First-principles data

1. O at an interstitial site in low-density amorphous InGaZnO4, ρ = 4.75 g cm⁻³, charge 0, as a peroxide ion, with O bonded to Ga at 1.89 Å, In at 2.15 Å, and O bonded to Zn at 2.05 Å, In at 2.22 Å: DFT (r2SCAN) (remark: a learned potential made the glass) internuclear separation of the bonded O–O pair 1.476 Å, highest harmonic frequency from a partial Hessian of the defect atoms only 895 cm-1, average Bader charge of those O atoms -0.71 e
2. amorphous In-Ga-Zn oxide (In:Ga:Zn = 1:2:1), Ga atom (bonded to 4 O at 1.82 to 1.89 Å) (the higher in coupling of 2 such), defect-free, quenched sample 2: r2SCAN with semicore states (remark: such values missed their lab check; a learned potential made the glass) C_Q(⁷¹Ga) 21.9 MHz
3. CHCHO(ads) → HCO(ads) + CH(ads) on Ir(211): harmonic transition-state theory on RPBE//rev-vdW-DF2 base-10 logarithm of the forward reaction rate constant in s⁻¹ at 200 °C 2.6, base-10 logarithm of the forward reaction rate constant in s⁻¹ at 300 °C 4.4, base-10 logarithm of the forward reaction rate constant in s⁻¹ at 400 °C 5.7, common logarithm of the rate constant of the back reaction in s⁻¹ per site, at 300 °C and unit coverages -0.8
4. the reaction CH2C(O)CC(CH)O* + O* → CH2C(O)CC(C)O* + OH* on Mo(110): harmonic transition-state theory on rev-vdW-DF2 (remark: this method missed its lab check on barriers) log10 of the forward rate constant in s⁻¹ at 200 °C, per site at unit coverages -1.1, log10 of the forward rate constant in s⁻¹ at 300 °C, per site at unit coverages 1.3, log10 of the forward rate constant in s⁻¹ at 400 °C, per site at unit coverages 2.9, common logarithm of the rate constant of the back reaction in s⁻¹ per site, at 300 °C and unit coverages 8.1
5. non-crystalline In-Ga oxide of metal composition In:Ga = 3:1, O atom (bonded to 2 In and 1 Ga; to 3 In and 1 Ga without the defect; 2.52 Å from the defect) at an O vacancy holding one H (charge -1; as H on metal; the missing O was bonded to 2 In and 1 Ga; nearest metals In at 2.0 Å, In at 2.0 Å, In at 3.4 Å, In at 3.4 Å and In at 3.5 Å): DFT (r2SCAN) (remark: such values missed their lab check; a learned potential made the glass; metals trap two of the electrons, and in HSE06 such forms are almost never as stable as charge +1) NQCC C_Q for ¹⁷O 3.45 MHz, quadrupolar asymmetry parameter ηQ 0.32
6. a-SiO2, one Cl2 molecule, transition-state structure in the ring of 8 Si and 8 O forming one cell's limiting constriction, whose centre lies 2.08 Å from the nearest atom of the undistorted network, shortest contact 2.78 Å from guest Cl to host O: r2SCAN+rVV10 (remark: a learned potential made the glass) net Bader charge on the molecule 0.02 e, intramolecular bond length 1.983 Å, max. atomic displ. (host atoms) 0.68 Å, host strain energy 0.81 eV
7. polar orthorhombic (Pca21) HfO2 with Y on 12.5% of the cation sites and compensating vacancies on 3.12% of the O sites, zero external stress, single Hf28Y4O62 SQS cell, lowest-lying free (unconstrained) switching path found, 32-f.u. cell: DFT (PBEsol) (remark: not checked against measurements; its saddle is one of uniform reversal) ferroelectric switching barrier 32.9 meV per formula unit
8. association complex formed by Rh(CH2CHCH2)3 and AlI3 in the gas phase before they exchange ligands to yield Rh(CH2CHCH2)2I and Al(CH2CHCH2)I2, 2S+1 = 1: ωB97X-D3(BJ) Rh–C separation for the bond that undergoes scission in the reaction 2.16 Å, Mayer bond order (MBO) of the Rh–C bond cleaved during the reaction 1.30, Al–I separation for the bond that undergoes scission in the reaction 2.50 Å, Mayer bond order (MBO) of the Al–I bond cleaved during the reaction 1.05, rhodium–iodine distance for the bond that the reaction forms 4.98 Å, Mayer bond order (MBO) of the Rh–I bond created during the reaction 0.00
9. cubic indium(III) phosphide (F-43m, #216), As(P) defect, charge state q = 0: DFT (PBEsol) nearest-neighbor As–In distance (4 In atoms) 2.62 Å, As–In bond-stretching stiffness for each of the 4 In atoms closest to As 5.8 eV/Å²
10. the gas-phase reaction Hf(OMe)3(OtBu) → Hf(OMe)2(OtBu) + OMe: CCSD(T)//PBE0-D3(BJ) (remark: not checked against measurements) bond dissociation enthalpy (BDE) at 298 K 496.2 kJ mol⁻¹
11. orthorhombic Hf3P2 (Pnma, #62), r2SCAN-relaxed structure, b < c < a: LAK + Boltzmann transport with a constant relaxation time (remark: the same calculation in r2SCAN missed its lab check on Hall coefficients for a constant mean free path) ordinary RH (B ∥ a, B → 0, 295 K) -11.0 ×10⁻¹⁰ m³/C, low-field Hall coefficient R0 for H ∥ b at T = 295 K -31.5 ×10⁻¹⁰ m³/C, weak-field ordinary Hall constant at 295 K for a c-axis field (positive if hole-like) -2.22 ×10⁻¹⁰ m³/C, orientationally averaged weak-field ordinary Hall coefficient at 295 K -14.9 ×10⁻¹⁰ m³/C
12. SiGe (F-43m) with Al on 0.926% of the Si sites (2.2×10²⁰ cm⁻³), ordered alloy, periodic array of neutral dopants, at the undoped r2SCAN lattice, no spin-orbit coupling: DFT (r2SCAN) (remark: the same calculation in HSE06 missed its lab check) calculated ΔEg on doping (host-like band edges) -0.021 eV
13. amorphous SiOCN with 11% H (modelled as Si40O40N18C10H14), one CO molecule, at one cell's lowest site, centred 3.05 Å from the nearest atom of the undisturbed glass, closest contact C to H 2.34 Å, at rest: r2SCAN+rVV10 (remark: the glass is a bond-switching model; for the intact gas, which may also react with the glass) net Bader charge on the molecule 0.00 e, intramolecular bond length 1.134 Å, max. atomic displ. (host atoms) 0.42 Å, host strain energy 0.01 eV
14. hydrogen-terminated silicon (110) surface with one H on each topmost atom, recoil ejection of SiH from the surface, kick 50° from the outward normal at a random open azimuth to the group SiH as a whole, which has 3 Si-Si bonds to the surface and whose Si lies 1.22 Å below the highest atom, 1.25 nm² cell at 0 K: r2SCAN molecular dynamics (remark: not checked against measurements) outward E_kin of SiH after escape (estimate for 12.64 eV recoil) 0.23 eV, outward E_kin of SiH after escape (estimate for 16.37 eV recoil) 2.44 eV
15. dangling bond of a carbon antisite (top-layer silicon site, bonded to three carbon atoms) near the polar-face 4H-SiC–SiO2 interface of model 4, 1.1 Å deep in 4H-SiC, interface 1, Si-face (0001) 4H-SiC/SiO2: hybrid DFT (HSE06) (remark: one site in one model; this method failed its lab check) Franck–Condon level for +1 → 0 above the valence band top of 4H-SiC 1.96 eV, relaxation energy after the vertical transition from charge +1 to 0 0.48 eV, Franck–Condon level for 0 → +1 above the valence band top of 4H-SiC 0.92 eV, relaxation energy after the vertical transition from charge 0 to +1 0.56 eV, configuration coordinate displacement ΔQ for the +1/0 transition 0.9 amu^½ Å
16. Al(CH3)Br(ads) → AlBr(ads) + CH3(ads) on W(110): harmonic transition-state theory on r2SCAN+rVV10//rev-vdW-DF2 (remark: the same calculation in rev-vdW-DF2 missed its lab check on barriers; a bond is so stretched that an adsorbate may be little more than its pieces; the barrier may be far too high, as the path may not begin at the reactant's lowest pose; no saddle, as the path falls straight to the products) base-10 logarithm of the forward reaction rate constant in s⁻¹ at 200 °C 7.4, base-10 logarithm of the forward reaction rate constant in s⁻¹ at 300 °C 8.2, base-10 logarithm of the forward reaction rate constant in s⁻¹ at 400 °C 8.7
17. isolated system of one neutral xenon atom and one neutral bismuth atom, most stable electronic state found, E = 0 for the dissociated atoms: scalar-relativistic Hartree-Fock (remark: not checked against measurements) interaction potential at an internuclear distance of 0.4 Å 9453.0 eV, interaction potential at an internuclear distance of 0.45 Å 6672.4 eV, interaction potential at an internuclear distance of 0.5 Å 4874.9 eV, interaction potential at an internuclear distance of 0.6 Å 2750.6 eV, interaction potential at an internuclear distance of 0.7 Å 1618.6 eV, interaction potential at an internuclear distance of 0.8 Å 1006.6 eV
18. gas-phase reaction [Mg(NEtMe)2]2 → 2 Mg(NEtMe)2: ωB97M-V//PBE0-D3(BJ) (remark: not checked against measurements) dissociation enthalpy at 298 K 252.6 kJ mol⁻¹, Gibbs free energy of reaction at 298 K and 1 bar 190 kJ mol⁻¹, Gibbs free energy of reaction at 500 K and 1 bar 146 kJ mol⁻¹, Gibbs free energy of reaction at 700 K and 1 bar 103 kJ mol⁻¹
19. the gas-phase ion-pair formation e⁻ + Zr(NMe2)2(OH)2 → Zr(NMe2)2(OH)⁺ + OH⁻ + e⁻: ωB97M-V//ωB97X-D3(BJ) (remark: not checked against measurements) 0 K thermochemical limit for the reaction 9.23 eV
20. isolated system of one neutral yttrium atom and one neutral tin atom, lowest-energy electronic solution found: scalar-relativistic r2SCAN E_HOMO at R = 0.7 Å -3.62 eV, E_HOMO at R = 0.8 Å -4.10 eV, E_HOMO at R = 0.9 Å -4.13 eV, E_HOMO at R = 1 Å -4.14 eV, E_HOMO at R = 1.1 Å -4.11 eV, E_HOMO at R = 1.2 Å -4.04 eV
21. non-crystalline In-Zn oxide of metal composition In:Zn = 1:1, O atom (bonded to 4 Zn; 3.82 Å from the defect) at interstitial H (charge +1; as a hydroxyl; nearest metals Zn at 2.2 Å, Zn at 2.3 Å, In at 2.4 Å, Zn at 2.8 Å and In at 2.9 Å): LAK on r2SCAN geometries (remark: such values missed their lab check; a learned potential made the glass) NQCC C_Q for ¹⁷O 2.62 MHz
22. β-Si3N4(0001) slab carrying 6.0 OH and 6.0 NH surface groups per nm², reaction O-H* + Ru(EtCp)2 → O-Ru(EtCp)* + EtCpH (Ru(EtCp)2 = bis(ethylcyclopentadienyl)ruthenium) at a full inhibitor layer of (dimethylamino)trimethylsilane (bound by SiMe3(NMe2) + H* → SiC3H9* + C2H7N; 2.0 per nm²), 1.50 nm² surface unit cell: optB88-vdW//r2SCAN+rVV10 (remark: not checked against measurements; the slab has a lower form) reaction energy to the adsorbed products, relative to the separated reactants 2.14 eV, ΔEr for non-interacting reactants going to non-interacting products 2.32 eV
23. ligand redistribution WO2Cl2(g) + AlH3(g) → WH(O)2Cl(g) + AlH2Cl(g): PBE0-D3(BJ)//ωB97X-D3(BJ) (remark: not checked against measurements) 298 K enthalpy of the transition structure for elementary step 2 of 2 on the singlet PES relative to infinitely separated reactants -86.5 kJ mol⁻¹
24. CN adsorbed on Al/Sc-terminated Al3Sc(111): r2SCAN+rVV10//rev-vdW-DF2 (remark: the same calculation in rev-vdW-DF2 missed its lab check; the surface itself rearranges) formation energy w.r.t. CH4(g) + NH3(g) + H2(g) 2.09 eV
25. cubic C (carbon) (Fd-3m, #227), primary knock-on carbon atom, individual trajectory, 184-atom cell, T = 0 K, struck atom bound to 4 C atoms and given 35.7 eV of kinetic energy, directed about 3° from [111] and 3° from the direction of a bonding partner, C atom 1.5 Å forward along the recoil axis at a lateral offset of 0.1 Å: r2SCAN molecular dynamics potential energy increase ΔU with respect to the ideal lattice after 23.73 fs 28.22 eV, potential energy increase ΔU with respect to the ideal lattice after 35.57 fs 27.35 eV, potential energy increase ΔU with respect to the ideal lattice after 54.54 fs 25.89 eV, potential energy increase ΔU with respect to the ideal lattice after 81.93 fs 24.05 eV, potential energy increase ΔU with respect to the ideal lattice after 121.56 fs 22.95 eV
26. reaction 7/3 IrAl(s) + IrCl(CO)3(g) → Al2O3(s) + 10/3 Ir(s) + 3 C(s) + 1/6 [AlCl3]2(g): optB88-vdW//rev-vdW-DF2 (remark: this method missed its lab check, putting depositions too far uphill) reaction energy without zero-point or thermal corrections -9.43 eV, reaction free energy at 200 °C with each gas at 1 bar -7.97 eV, reaction free energy at 300 °C with each gas at 1 bar -7.68 eV, reaction free energy at 400 °C with each gas at 1 bar -7.39 eV
27. bare Mo(110) versus amorphous SiO2 with 4.1 OH per nm², initial uptake of TaCl5 after the inhibitor (dimethylamino)trimethylsilane (100 Pa; a full layer wherever it stays), precursor at 10 Pa: transition-state theory on optB88-vdW//r2SCAN+rVV10 (no better than guessing on published processes) (remark: r2SCAN+rVV10 missed its lab check on sticking probabilities; first steps on ideal surfaces, not a film's selectivity; one patch of a glass that a learned potential made; the slab has a lower form; this approach missed its lab check on selectivity; uptake on Mo(110) may be too high) decadic logarithm of the uptake rate ratio r(Mo(110))/r(SiO2) at 250 °C 11.5
28. Cu(111) (clean surface), reaction Hf(MeCp)2Me(OMe) → Hf(MeCp)2(OMe)* + Me* (Hf(MeCp)2Me(OMe) = methoxo(methyl)bis(methylcyclopentadienyl)hafnium) at a full inhibitor layer of 3-hexyne (bound by hexyne → C6H9* + ½ H2; 2.7 per nm²), supercell area 1.48 nm², p_gas = 10 Pa: transition-state theory on r2SCAN+rVV10 (remark: not checked against measurements; an unconfirmed saddle; the inhibitors move aside, over an unknown barrier; with estimated vibrations) activation energy of the reaction from the adsorbed state, from the local Arrhenius slope at 250 °C 2.80 eV, lg(A/s⁻¹) for the forward reaction of the adsorbed reactant, T = 250 °C 11.6, log10 of the rate constant from the adsorbed state in s⁻¹ at 250 °C -15.4, log10 of the reaction probability per impingement at T = 250 °C -28.3
29. nitrogen incorporated in place of oxygen in an amorphous oxide of In, Ga and Zn in the atomic ratio 2:1:3, charge -1, as a nitride ion, with N bonded to Zn at 1.89 Å, Zn at 1.91 Å, In at 2.05 Å, In at 2.20 Å: DFT (r2SCAN) (remark: a learned potential made the glass) highest harmonic frequency from a partial Hessian of the defect atoms only 713 cm-1, Bader charge of that N -1.52 e
30. all-amorphous HfO2-on-InGa3Zn2O8 stack, Ga atom (bonded to 4 O at 1.82 to 1.95 Å; 2.5 Å from the defect's centre; 5.1 Å into the amorphous InGa3Zn2O8 from the interface) at an O vacancy (charge +2; 4.1 Å into the amorphous InGa3Zn2O8 from the interface) in a stack: PBEsol ΔSCF on HSE06 geometries (remark: atoms' shifts narrowly missed their lab check; one small model of the interface; includes a wider rearrangement of the stack; atoms move off their sites) Ga 2p core-level shift (CLS) referenced to the same atom in the defect-free cell 0.64 eV, initial-state part of the defect-induced Ga 2p BE shift (same atom, with vs. without the defect) 0.72 eV, final-state term of ΔEB(Ga 2p) relative to the same atom in the defect-free model -0.08 eV
31. the gas-phase dissociation TiF2(NH3) → TiF(NH3) + F: r2SCAN-D4//ωB97X-D3(BJ) (remark: not checked against measurements; a ground state's spin is unsure) bond dissociation energy D_0 6.62 eV
32. Si substituting for Co at the coincidence interface of Si-terminated CoSi2(111) with Ta-terminated WC-type TaN(0001), substituting on the most open Co site, one antisite atom per 0.86 nm², matched at 7:12 surface cells, rotated by 10.9°, TaN strained by -2.2% and -2.2%: DFT (r2SCAN) (remark: not checked against measurements; an idealized interface, with no sites tried inside the TaN) segregation energy relative to a substitutional site in bulk CoSi2 (negative = favorable segregation) -0.36 eV